Simulation summary

Formula & Method & Remark & Distance to the nearest Al atom (at the easiest hop's saddle) [Å] & Height above the clean surface's outermost atom (at the easiest hop's saddle) [Å] & Magnitude of its Hirshfeld spin moment (at the easiest hop's saddle) [μB] \\
\hline
a single Mo adatom on Al(111) with Cu in a quarter of its top layer & r²SCAN+rVV10 & functionals disagree on its spin; the added element's arrangement is assumed & 2.51 & 1.81 & 3.32 \\